Simulation summary

Crystal  Space group  Case  Functional  Remark  Calculated band gap [eV]
Hg3Be2Se5  R3m  -  r2SCANh  -  0.53
Cu2CoHfSe4  I-42m  -  hybrid DFT (HSE06)  doubtful  1.76
Ga5As2Sb3  R-3m  lattice parameters set to In5As2Sb3 values  DFT (r2SCAN)  -  0.00
AuInAg2  P4mm  -  hybrid DFT (HSE06)  -  0.00